The complex formed by a N interstitial and a substitutional Fe impurity at the Ga site in wurtzite gallium mononitride (P6_3mc, no. 186) (charge 0, spin 2, about Cs symmetry, nucleus: Fe with 5 N at 1.77 to 2.06 Å, part of the defect and with the most spin) was studied in PBEsol on HSE06 geometries (remark: transition-metal guests' couplings missed their lab check; the orbital term is left out, and may be large), where its isotropic ⁵⁷Fe hyperfine coupling constant A_iso equals -11.0 MHz and its anisotropic ⁵⁷Fe hyperfine coupling constant b (A∥ = a + 2b) equals -3.96 MHz.